Calculated properties

crystal & space group & method & electron occupation of the 2p subshell per carbon atom & occupied C 2p band center relative to the valence band maximum [eV] & electron occupation of the 1s subshell per hydrogen atom & occupied H 1s band center relative to the valence band maximum [eV] & electron occupation of the 2p subshell per oxygen atom & occupied O 2p band center relative to the valence band maximum [eV] \\
\hline
C$_{19}$H$_{31}$ClN$_{2}$O & No. 1 & r2SCAN+rVV10 & 2.9 & -4.34 & 0.7 & -4.77 & 4.7 & -2.32 \\